First-principles data

Calculations on ordered W0.25Mo0.75S0.5Te1.5 in #6 with rev-vdW-DF2 yield an average distance between S and its 3 nearest neighbours of 2.428 Å.
With PBE+D3(BJ), we obtain for NbSSe5TaW in #8 an average distance between S and its 3 nearest neighbours of 2.443 Å and an average distance between Se and its 3 nearest neighbours of 2.576 Å.
With r2SCAN+D3(BJ), we obtain for TaW2ZrSeS7 in Pm an average distance between S and its 3 nearest neighbours of 2.459 Å and an average distance between Se and its 3 nearest neighbours of 2.606 Å.
With rev-vdW-DF2, we obtain for ordered Sn0.125Ge0.875Se0.625S0.375 in #6 an average distance between S and its 3 nearest neighbours of 2.523 Å.
With PBE+D3(BJ), we obtain for NbS2Se4TaW in #8 an average distance between S and its 3 nearest neighbours of 2.432 Å and an average distance between Se and its 3 nearest neighbours of 2.582 Å.
With r2SCAN, we obtain for HfZr3Se7S in C2 an average distance between S and its 3 nearest neighbours of 2.528 Å and an average distance between Se and its 3 nearest neighbours of 2.670 Å.
With PBE+D3(BJ), we obtain for ordered SnS0.5Se1.5 in #12 an average distance between S and its 3 nearest neighbours of 2.610 Å.
Calculations on ordered PbZrSe2.5S0.5 in #6 with rev-vdW-DF2 yield an average distance between S and its 3 nearest neighbours of 2.574 Å and an average distance between Se and its 3 nearest neighbours of 2.750 Å.
Calculations on ordered BiSbSe1.5S1.5 in #8 with PBE+D3(BJ) yield an average distance between S and its 3 nearest neighbours of 2.842 Å.
Calculations on Co3Ni3SSn4Te3 in #8 with PBEsol yield an average distance between S and its 3 nearest neighbours of 2.155 Å and an average distance between Te and its 3 nearest neighbours of 2.466 Å.
With PBE+D3(BJ), we obtain for ordered SnTe0.25S0.25Se1.5 in #8 an average distance between S and its 3 nearest neighbours of 2.643 Å and an average distance between Te and its 3 nearest neighbours of 2.900 Å.
With PBE+D3(BJ), we obtain for ordered BiSbSe0.25S1.25Te1.5 in #6 an average distance between S and its 3 nearest neighbours of 2.865 Å and an average distance between Se and its 3 nearest neighbours of 2.993 Å.
With PBE+D3(BJ), we obtain for Mo2O5S3VW in #8 an average distance between S and its 3 nearest neighbours of 2.380 Å and an average distance between O and its 3 nearest neighbours of 2.025 Å.
Calculations on ordered GaAlSe1.5S1.5 in #8 with PBEsol yield an average distance between S and its 3 nearest neighbours of 2.404 Å and an average distance between Se and its 3 nearest neighbours of 2.463 Å.
With PBE+D3(BJ), we obtain for ordered Bi2Se2.5S0.5 in #6 an average distance between S and its 3 nearest neighbours of 2.749 Å and an average distance between Se and its 3 nearest neighbours of 2.941 Å.
Calculations on S2TaTe2Zr in #10 with PBE+D3(BJ) yield an average distance between S and its 3 nearest neighbours of 2.501 Å and an average distance between Te and its 3 nearest neighbours of 2.854 Å.